Computed values

When the (100) surface of LaOsGe3 in I4mm (4.4 Å film) is calculated with r2SCAN, the near-Fermi-level density of states (DOS, window half-width ≈ 0.2 eV) is 0.498 states/eV per atom.
When neutral V_Sn in ZrPdSn in #194 (supercell size: 36 atoms, reference: pure elements) is calculated with r2SCAN, the formation energy E_f is 1.99 eV.